First-principles data

Calculations on a regular Si-Si bond with added NH near the interface of nitrided SiO2 on Si(001) (at a depth of 1.2 Å in the Si from interface 1) with HSE06 hybrid DFT (remark: one site in one model; shallow levels aren't counted; a lower structure may be missing) yield a charge state stable for all Fermi levels in the Si band gap of 0.00 e.